Computed values

Crystal; Space group; Functional; Volume per atom [A^3/atom]
AgSn; R-3m, no. 166; PET-OMat-S (machine-learned potential); 22.8